## VNb$_2$O$_6$ (space group No. 12)
PBEsol results
calculated energy band gap: 0.00 eV